DFT results

Q: What does HSE06 give for Tl2LiNa2Br5 in No. 12 (remark: doubtful: the cell and its end members may not have kept one structure)?
A: The energy of mixing ΔE_mix (reference states: Na3Tl2Br5 and Li3Tl2Br5, both in space group C2/m) is 24.32 meV/atom.